Computed values

Q: What does rVV10 give for Hf2Sn2PtSe10 [Cm]?
A: The mean atomic volume is 26 Å³ per atom.